| Compound | Symmetry | Case | Method | Remark | Formation energy [eV] | experimental value |
|---|---|---|---|---|---|---|
| trigonal NbMoAl₁₀ | P312, trigonal | neutral Al vacancy (site 5 of 5), 36-site supercell, all Δμ = 0 relative to the elemental phases | DFT-PBEsol | - | 2.4 | - |
| orthorhombic VTi₃Si₄ | Pmmm, orthorhombic | neutral vanadium on the Si site (site 1 of 2), 32-site supercell, all Δμ = 0 relative to the elemental phases | PET-OMat-S (machine-learned potential) | - | 0.4 | - |
| trigonal ordered Sc₀.₅In₀.₅N | P3m1, trigonal | neutral N vacancy (site 4 of 6), 36-site supercell, all Δμ = 0 relative to the elemental phases | vdW-DF | doubtful: it includes the strain energy of another functional's geometry | 4.7 | - |
| rock-salt TiN | Fm-3m | neutral O interstitial, 32-atom cell, N-rich | DFT-r2SCAN | - | 2.2 | - |
| GaAs | - | neutral Ga vacancy, arsenic-rich, 32 atoms/cell | DFT-PBE | - | 2.6 | - |
| antifluorite Rh₂P | - | neutral Rh on the P site, rhodium-rich, 24 atoms/cell | DFT-PBE | - | 2.6 | - |
| rhombohedral SbNiO₃ | R3, rhombohedral | neutral Sb vacancy (site 2 of 2), 40-site supercell, all Δμ = 0 relative to the elemental phases | RPBE | doubtful: it includes the strain energy of another functional's geometry | 1.6 | - |
| Ga2AlN2P | Cm | neutral P-on-Al antisite (3-fold site), 24-atom cell, from the pure elements | DFT (LDA) | doubtful: it includes the strain energy of another functional's geometry | 3.0 | - |
| hexagonal Y₃SiF₅ | P-62m, hexagonal | neutral F vacancy (2-fold site), 27-site supercell, all Δμ = 0 relative to the elemental phases | DFT (LDA) | doubtful: it includes the strain energy of another functional's geometry | 6.0 | - |
| bcc Fe | - | neutral vacancy, 32-site supercell, all Δμ = 0 relative to the elemental phases | SevenNet-0 (machine-learned potential) | - | 1.3 | Fe (Im-3m): vacancy formation energy 154 kJ/mol |
| monoclinic ordered Ga₀.₅Al₀.₅P₀.₅Sb₀.₅ | Cm, monoclinic | neutral Al on the Ga site, -1.5% biaxial epitaxial strain on (10-10) (ordered-phase indexing), 36-atom simulation cell, elemental phases as reference | SevenNet-l3i5+D3(BJ) (machine-learned potential) | - | 0.0 | - |
| hexagonal TiMoS₂Se₂ | P-6m2, hexagonal | neutral S on the Se site, 24-site supercell, all Δμ = 0 relative to the elemental phases | MACE-MPA-0 (machine-learned potential) | doubtful: it includes the strain energy of another functional's geometry | -0.2 | - |
| orthorhombic CuBiSCl₂ | Cmcm, orthorhombic | neutral Bi on the S site, 30-site supercell, all Δμ = 0 relative to the elemental phases | r²SCAN+rVV10 | doubtful: it includes the strain energy of another functional's geometry | 2.4 | - |
| rhombohedral ordered Hf₀.₅Zr₀.₅C | R-3m, rhombohedral | neutral Zr on the Hf site, biaxially strained by +1% in the (0001) plane ({111} in cubic notation), cell of 32 atoms, elemental reference states | DFT-PBEsol | doubtful: it includes the strain energy of another functional's geometry | 0.1 | - |
| NaAgCl2 | P2/m | neutral Na vacancy (site 2 of 2), 24-atom cell, from the pure elements | PET-OMat-S (machine-learned potential) | - | 3.4 | - |
| trigonal TiSn₂S₃Se₃ | P3m1, trigonal | neutral Se vacancy (site 3 of 3), 36-site supercell, all Δμ = 0 relative to the elemental phases | PBE+D3(BJ) | - | 1.3 | - |
| trigonal ordered In₀.₅Ga₀.₂₅Al₀.₂₅P | P3m1, trigonal | neutral P vacancy (next to 3 Al and 1 In), 32-site supercell, all Δμ = 0 relative to the elemental phases | DFT-PBE | doubtful: it includes the strain energy of another functional's geometry | 3.3 | - |
| rhombohedral SnCdTe₂ | R-3m, rhombohedral | neutral Te vacancy, 28-site supercell, all Δμ = 0 relative to the elemental phases | PET-OMAD-S (machine-learned potential) | - | 1.7 | - |
| orthorhombic ordered Ge₀.₂₅Si₀.₇₅O₂ | Cmmm, orthorhombic | neutral native O interstitial, 24-site supercell, all Δμ = 0 relative to the elemental phases | MS2 | doubtful: it includes the strain energy of another functional's geometry | 4.4 | - |
| TaSnSe4 | P-3m1 | neutral Sn interstitial, 24-atom cell, from the pure elements | r²SCAN+D3(BJ) | - | 0.8 | - |
| trigonal ordered W₀.₅Mo₀.₅SSe | P3m1, trigonal | neutral Se vacancy (site 1 of 4), 36-site supercell, all Δμ = 0 relative to the elemental phases | r²SCAN+rVV10 | - | 2.9 | - |
| Co2Al | P-3m1 | neutral Co vacancy (next to 8 Co), 36-atom cell, Al-rich | DFT (LDA) | doubtful: it includes the strain energy of another functional's geometry | 1.2 | - |
| monoclinic ordered BeAl₁.₅Ga₀.₅O₄ | Pm, monoclinic | neutral Al vacancy (site 1 of 3), 42-site supercell, all Δμ = 0 relative to the elemental phases | DFT-PBE | - | 11.9 | - |
| Zn2SeTe | Pm | neutral Te vacancy (site 1 of 3), 24-atom cell, from the pure elements | DFT-PBEsol | - | 3.2 | - |
| Heusler TiCo₂Sn | Fm-3m, cubic | neutral Sn on the Ti site, 32-site supercell, all Δμ = 0 relative to the elemental phases | MACE-MPA-0 (machine-learned potential) | - | 2.3 | - |
| hexagonal Mo₃CrN₄ | P-6m2, hexagonal | neutral H interstitial defect, 32-site supercell, all Δμ = 0 relative to the elemental phases | SevenNet-0 (machine-learned potential) | - | 1.6 | - |
| CaAg4Bi2 | R-3m | neutral Bi interstitial, 28-atom cell, from the pure elements | DFT-PBE | - | 1.5 | - |
| rhombohedral InAlS₃ | R3c, rhombohedral | neutral Al vacancy, 30-site supercell, all Δμ = 0 relative to the elemental phases | rSCAN | doubtful: it includes the strain energy of another functional's geometry | 6.4 | - |
| cubic ZnO | F-43m, cubic | neutral O vacancy, oxygen-rich, 32 atoms/cell | DFT (LDA) | doubtful: it includes the strain energy of another functional's geometry | 4.7 | - |
| Sb₂Se₂Te | - | neutral Sb vacancy (next to 6 Se) in a sheet, supercell of 35 atoms at an in-plane biaxial strain of -1.5%, chemical potentials of the pure elements | WC | doubtful: it includes the strain energy of another functional's geometry | 2.2 | - |
| orthorhombic AgTaS₃ | Cmcm, orthorhombic | neutral Ta on the Ag site, 30-site supercell, all Δμ = 0 relative to the elemental phases | PET-MAD-S 1.6 (machine-learned potential) | doubtful | 1.2 | - |
| orthorhombic Au₄In₇Sb | Amm2, orthorhombic | neutral Au on the In site (site 3 of 5), 24-site supercell, all Δμ = 0 relative to the elemental phases | vdW-DF-cx | doubtful: it includes the strain energy of another functional's geometry | 0.4 | - |